Computed values

We ran DD-PBE0 on HSE06 geometries on B on Ga's site next to a vacancy of Ga in zinc-blende GaAs in F-43m (charge 0, spin 3/2, about Cs symmetry, nucleus: As with 3 Ga at 2.46 Å, 3.89 Å from the atom with the most spin, mean of 2 alike) (remark: the ground state is unsure) and found that its ⁷⁵As NQCC is 33.1 MHz and its net spin within the atom's Voronoi cell is 0.309 electrons.